Simulation summary

Q: What does GGA-PBE give for Ga2AlAs3 (space group I-4m2) (cell parameters taken from In2AlAs3)?
A: The C44 is 37.14 GPa, the Hill-averaged Poisson ratio is 0.095, the polycrystalline longitudinal sound velocity is 4.275 km s⁻¹, the isotropic aggregate V_S is 2.861 km s⁻¹ and the elastic-constant Debye temperature T_D is 308.6 K.

Q: What does PET-MAD-S 1.6+D3(BJ) (machine-learned potential) give for ScInN2 (space group R-3m)?
A: The C44 is 95.49 GPa.

Task: estimate the PET-OMat-S (machine-learned potential) result for L10 PdNi (space group P4/mmm).
Answer: C44 102.8 GPa, Hill-averaged Poisson ratio 0.333, polycrystalline longitudinal sound velocity 5.028 km s⁻¹, isotropic aggregate V_S 2.514 km s⁻¹ and elastic-constant Debye temperature T_D 355.6 K

Q: What does MACE-MPA-0 (machine-learned potential) give for HfGeO4 (space group I-4m2)?
A: The C44 is 55.31 GPa, the Hill-averaged Poisson ratio is 0.334, the polycrystalline longitudinal sound velocity is 6.033 km s⁻¹, the isotropic aggregate V_S is 3.012 km s⁻¹ and the elastic-constant Debye temperature T_D is 432.2 K.